Computed values

Crystal, System, Method, Remark, Result
"4H-SiC(0001), with one OH on each top Si atom", "ordered monolayer of the silanetriol C12H12O3Si (O-H* + R-Si(OH)3 → O-Si(OH)2R* + H2O, R = biphenyl-4-yl)", optB88-vdW on rev-vdW-DF2 geometries, "not checked against measurements; on the hexagonally stacked one of this polytype's two terraces; the silanes aren't cross-linked; a small difference, which magnifies errors", "reaction energy per added molecule (on going from 3.49 to 4.07 per nm², negative if favourable) 0.1 eV"
pristine (111) facet of Ag, "ordered monolayer of the sulfonic acid C12H26O3S (R-SO3H → RSO3* + ½ H2, R = dodecyl)", r2SCAN+rVV10 on rev-vdW-DF2 geometries, "not checked against measurements; a small difference, which magnifies errors", "reaction energy per added molecule (on going from 3.47 to 3.97 per nm², negative if favourable) -2.4 eV; reaction energy per added molecule (on going from 3.97 to 4.63 per nm², negative if favourable) -2.4 eV"
pristine (111) facet of Rh, "ordered monolayer of the phosphonic acid C10H6F17O3P (R-PO(OH)2 → RPO3* + H2, R = 1H,1H,2H,2H-perfluorodecyl)", optB88-vdW on rev-vdW-DF2 geometries, "not checked against measurements; a small difference, which magnifies errors", "reaction energy per added molecule (on going from 2.30 to 2.68 per nm², negative if favourable) -2.6 eV; reaction energy per added molecule (on going from 2.68 to 3.22 per nm², negative if favourable) -2.4 eV"
bare (110) surface of NiAl, "ordered monolayer of the alcohol C8H18O (R-OH → RO* + ½ H2, R = octyl)", r2SCAN+rVV10 on rev-vdW-DF2 geometries, "not checked against measurements; a small difference, which magnifies errors", "reaction energy per added molecule (on going from 3.46 to 4.33 per nm², negative if favourable) -1.9 eV"
bare (110) surface of RuAl, "ordered monolayer of the phosphonic acid C11H25O3P (R-PO(OH)2 → RPO3H* + ½ H2, R = undecyl)", r2SCAN+rVV10 on rev-vdW-DF2 geometries, "not checked against measurements; r2SCAN+rVV10's magnetism here may be an artefact; a small difference, which magnifies errors", "reaction energy per added molecule (on going from 3.19 to 3.99 per nm², negative if favourable) -2.8 eV"
pristine (111) facet of Al, "ordered monolayer of the phosphonic acid C18H39O3P (R-PO(OH)2 → RPO3* + H2, R = octadecyl)", rev-vdW-DF2, "not checked against measurements; a thicker slab binds a little more weakly; a small difference, which magnifies errors", "reaction energy per added molecule (on going from 3.63 to 4.15 per nm², negative if favourable) -4.9 eV"
pristine (010) surface of β-Ga2O3, "ordered monolayer of the sulfonic acid C10H5F17O3S (R-SO3H → RSO3* + H*, R = 1H,1H,2H,2H-perfluorodecyl, H* on a surface anion)", BEEF-vdW on rev-vdW-DF2 geometries, "not checked against measurements; the uncoated surface has a lower, rebuilt form; a small difference, which magnifies errors", "reaction energy per added molecule (on going from 1.46 to 2.91 per nm², negative if favourable) -2.8 eV"
bare hexagonal La2O3(0001), "ordered monolayer of the thiol C4H10S (R-SH → RS* + H*, R = butyl, H* on a surface anion)", BEEF-vdW on rev-vdW-DF2 geometries, "not checked against measurements; a small difference, which magnifies errors; at one density or more, includes a rearrangement of the surface", "reaction energy per added molecule (on going from 2.99 to 3.74 per nm², negative if favourable) -2.3 eV; reaction energy per added molecule (on going from 3.74 to 4.99 per nm², negative if favourable) 1.5 eV"
pristine (111) facet of Au, "ordered monolayer of the alcohol C4H10O (R-OH → RO* + ½ H2, R = butyl)", rev-vdW-DF2, "not checked against measurements; without the herringbone reconstruction; a small difference, which magnifies errors", "reaction energy per added molecule (on going from 3.92 to 4.58 per nm², negative if favourable) 0.5 eV; reaction energy per added molecule (on going from 4.58 to 5.49 per nm², negative if favourable) 0.8 eV"
bare rutile GeO2(110), "ordered monolayer of the amine C4H11N (R-NH2 → RNH2*, R = butyl)", rev-vdW-DF2, "not checked against measurements; sensitive to the slab's thickness; a small difference, which magnifies errors; at one density or more, not every molecule is bonded to the surface", "reaction energy per added molecule (on going from 3.74 to 4.20 per nm², negative if favourable) -0.7 eV"
pristine (0001) facet of Co, "ordered monolayer of the alkyne C20H38 (R-C≡CH → RCC* + ½ H2, R = octadecyl)", rev-vdW-DF2, "not checked against measurements; a small difference, which magnifies errors", "reaction energy per added molecule (on going from 3.81 to 4.76 per nm², negative if favourable) -3.5 eV; reaction energy per added molecule (on going from 4.76 to 5.44 per nm², negative if favourable) -2.3 eV"
bare (10-10) surface of AlN, "ordered monolayer of the sulfonic acid C6H6O3S (R-SO3H → RSO3* + H*, R = phenyl, H* on a surface anion)", r2SCAN+rVV10 on rev-vdW-DF2 geometries, "not checked against measurements; a small difference, which magnifies errors", "reaction energy per added molecule (on going from 2.59 to 3.24 per nm², negative if favourable) -5.6 eV; reaction energy per added molecule (on going from 3.24 to 4.32 per nm², negative if favourable) -3.1 eV"
pristine (0001) facet of Ru, "ordered monolayer of the thiol C18H38S (R-SH → RS* + ½ H2, R = octadecyl)", optB88-vdW on rev-vdW-DF2 geometries, "not checked against measurements; a small difference, which magnifies errors", "reaction energy per added molecule (on going from 3.97 to 4.54 per nm², negative if favourable) -4.1 eV; reaction energy per added molecule (on going from 4.54 to 5.29 per nm², negative if favourable) -3.0 eV"
bare TiN(100), "ordered monolayer of the alkyne C20H38 (R-C≡CH → RCC* + ½ H2, R = octadecyl)", optB88-vdW on rev-vdW-DF2 geometries, "not checked against measurements; a small difference, which magnifies errors", "reaction energy per added molecule (on going from 3.20 to 3.74 per nm², negative if favourable) -2.3 eV; reaction energy per added molecule (on going from 3.74 to 4.48 per nm², negative if favourable) -2.6 eV"
bare rutile TiO2(110), "ordered monolayer of the thiol C7H8S (R-SH → RS* + H*, R = benzyl, H* on a surface anion)", BEEF-vdW on rev-vdW-DF2 geometries, "not checked against measurements; sensitive to the slab's thickness; a small difference, which magnifies errors; at one density or more, not every molecule is bonded to the surface; at one density or more, protons moved, so the layer isn't quite the equation's product", "reaction energy per added molecule (on going from 3.49 to 5.23 per nm², negative if favourable) 0.1 eV"
H-terminated Ge(111) (one H per surface Ge atom), "ordered monolayer of the alkene C12H7F17 (Ge-H* + R-CH=CH2 → Ge-CH2CH2R*, R = 1H,1H,2H,2H-perfluorodecyl)", rev-vdW-DF2, "not checked against measurements; a small difference, which magnifies errors", "reaction energy per added molecule (on going from 2.41 to 2.89 per nm², negative if favourable) -2.7 eV; reaction energy per added molecule (on going from 2.89 to 3.61 per nm², negative if favourable) -1.6 eV"
pristine (110) facet of Ta, "ordered monolayer of the thiol C11H25NS (R-SH → RS* + ½ H2, R = 11-aminoundecyl)", r2SCAN+rVV10 on rev-vdW-DF2 geometries, "not checked against measurements; a small difference, which magnifies errors", "reaction energy per added molecule (on going from 3.72 to 4.35 per nm², negative if favourable) -3.4 eV; reaction energy per added molecule (on going from 4.35 to 5.21 per nm², negative if favourable) -3.4 eV"
pristine (111) facet of Pt, "ordered monolayer of the alkyne C20H38 (R-C≡CH → RCC* + ½ H2, R = octadecyl)", r2SCAN+rVV10 on rev-vdW-DF2 geometries, "not checked against measurements; a small difference, which magnifies errors; at one density or more, includes a rearrangement of the surface", "reaction energy per added molecule (on going from 3.75 to 4.28 per nm², negative if favourable) -2.7 eV; reaction energy per added molecule (on going from 4.28 to 5.00 per nm², negative if favourable) -3.0 eV"
bare GaN(10-10), "ordered monolayer of the alcohol C18H38O (R-OH → RO* + H*, R = octadecyl, H* on a surface anion)", r2SCAN+rVV10 on rev-vdW-DF2 geometries, "not checked against measurements; a small difference, which magnifies errors", "reaction energy per added molecule (on going from 2.43 to 3.04 per nm², negative if favourable) -4.2 eV; reaction energy per added molecule (on going from 3.04 to 4.06 per nm², negative if favourable) -4.3 eV"
clean wurtzite ZnO(10-10), "ordered monolayer of the carboxylic acid C11H5F17O2 (R-COOH → RCOO* + H*, R = 1H,1H,2H,2H-perfluorodecyl, H* on a surface anion)", rev-vdW-DF2, "not checked against measurements; a small difference, which magnifies errors", "reaction energy per added molecule (on going from 1.99 to 2.39 per nm², negative if favourable) -3.2 eV; reaction energy per added molecule (on going from 2.39 to 2.98 per nm², negative if favourable) -3.0 eV"
"Si(111), with one OH on each top Si atom", "ordered monolayer of the aminosilane C16H37NSi (O-H* + R-SiMe2(NMe2) → O-SiMe2R* + HNMe2, R = dodecyl)", BEEF-vdW on rev-vdW-DF2 geometries, "not checked against measurements; a small difference, which magnifies errors", "reaction energy per added molecule (on going from 2.23 to 2.61 per nm², negative if favourable) -1.5 eV"
bare (100) surface of MgO, "ordered monolayer of the amine C10H6F17N (R-NH2 → RNH2*, R = 1H,1H,2H,2H-perfluorodecyl)", r2SCAN+rVV10 on rev-vdW-DF2 geometries, "not checked against measurements; a small difference, which magnifies errors", "reaction energy per added molecule (on going from 2.84 to 3.25 per nm², negative if favourable) -0.6 eV; reaction energy per added molecule (on going from 3.25 to 3.79 per nm², negative if favourable) -1.6 eV"
bare rutile SnO2(110), "ordered monolayer of the carboxylic acid C12H22O2 (R-COOH → RCOO* + H*, R = undec-10-enyl, H* on a surface anion)", optB88-vdW on rev-vdW-DF2 geometries, "not checked against measurements; sensitive to the slab's thickness; a small difference, which magnifies errors", "reaction energy per added molecule (on going from 2.33 to 3.11 per nm², negative if favourable) -3.0 eV"
pristine (0001) facet of Ti, "ordered monolayer of the amine C6H7N (R-NH2 → RNH2*, R = phenyl)", optB88-vdW on rev-vdW-DF2 geometries, "not checked against measurements; r2SCAN+rVV10's magnetism here may be an artefact; a small difference, which magnifies errors; at one density or more, not every molecule is bonded to the surface; at one density or more, a ring has leant over, and binds through its carbons; at one density or more, without spin, though the layer may be magnetic", "reaction energy per added molecule (on going from 3.37 to 3.85 per nm², negative if favourable) 1.9 eV; reaction energy per added molecule (on going from 3.85 to 4.49 per nm², negative if favourable) -0.9 eV"
pristine (111) facet of Ir, "ordered monolayer of the thiol C12H23F3S (R-SH → RS* + ½ H2, R = 12,12,12-trifluorododecyl)", r2SCAN+rVV10 on rev-vdW-DF2 geometries, "not checked against measurements; a thicker slab probably binds a little more strongly; a small difference, which magnifies errors", "reaction energy per added molecule (on going from 3.14 to 3.93 per nm², negative if favourable) -2.9 eV; reaction energy per added molecule (on going from 3.93 to 4.49 per nm², negative if favourable) -2.2 eV"
"bare tetragonal SrTiO3(001), TiO2-ended", "ordered monolayer of the alcohol C18H38O (R-OH → RO* + H*, R = octadecyl, H* on a surface anion)", optB88-vdW on rev-vdW-DF2 geometries, "not checked against measurements; a small difference, which magnifies errors; at one density or more, protons moved, so the layer isn't quite the equation's product", "reaction energy per added molecule (on going from 3.30 to 4.95 per nm², negative if favourable) -3.3 eV"
pristine (100) facet of Cu, "ordered monolayer of the phosphonic acid C12H11O3P (R-PO(OH)2 → RPO3H* + ½ H2, R = biphenyl-4-yl)", r2SCAN+rVV10 on rev-vdW-DF2 geometries, "not checked against measurements; a small difference, which magnifies errors", "reaction energy per added molecule (on going from 3.94 to 4.51 per nm², negative if favourable) -1.9 eV"
bare monoclinic HfO2(001), "ordered monolayer of the alcohol C10H5F17O (R-OH → RO* + H*, R = 1H,1H,2H,2H-perfluorodecyl, H* on a surface anion)", r2SCAN+rVV10 on rev-vdW-DF2 geometries, "not checked against measurements; the surface may rebuild to a lower form; a small difference, which magnifies errors; at one density or more, the reference surface relaxed to a lower form", "reaction energy per added molecule (on going from 1.90 to 2.53 per nm², negative if favourable) -3.3 eV"
"bare θ-TaN(0001), ending in Ta", "ordered monolayer of the carboxylic acid C19H38O2 (R-COOH → RCOO* + ½ H2, R = octadecyl)", r2SCAN+rVV10 on rev-vdW-DF2 geometries, "not checked against measurements; the uncoated surface has a lower, rebuilt form; a small difference, which magnifies errors; at one density or more, a carboxylate has bent over, and binds through its carbon too", "reaction energy per added molecule (on going from 4.48 to 5.38 per nm², negative if favourable) -2.2 eV"
adsorbate-free α-Al2O3(1-102), "ordered monolayer of the carboxylic acid C7H6O2 (R-COOH → RCOO* + H*, R = phenyl, H* on a surface anion)", rev-vdW-DF2, "not checked against measurements; a small difference, which magnifies errors", "reaction energy per added molecule (on going from 2.74 to 4.11 per nm², negative if favourable) -3.5 eV"
pristine (111) facet of Pd, "ordered monolayer of the phosphonic acid C6H7O3P (R-PO(OH)2 → RPO3H* + ½ H2, R = phenyl)", optB88-vdW on rev-vdW-DF2 geometries, "not checked against measurements; r2SCAN+rVV10's magnetism here may be an artefact; a small difference, which magnifies errors; at one density or more, without spin, though the layer may be magnetic", "reaction energy per added molecule (on going from 3.81 to 4.36 per nm², negative if favourable) -0.7 eV; reaction energy per added molecule (on going from 4.36 to 5.09 per nm², negative if favourable) -1.3 eV"
bare (100) surface of ZrN, "ordered monolayer of the thiol C10H5F17S (R-SH → RS* + ½ H2, R = 1H,1H,2H,2H-perfluorodecyl)", r2SCAN+rVV10 on rev-vdW-DF2 geometries, "not checked against measurements; a small difference, which magnifies errors", "reaction energy per added molecule (on going from 2.73 to 3.18 per nm², negative if favourable) -2.0 eV; reaction energy per added molecule (on going from 3.18 to 3.82 per nm², negative if favourable) -2.7 eV"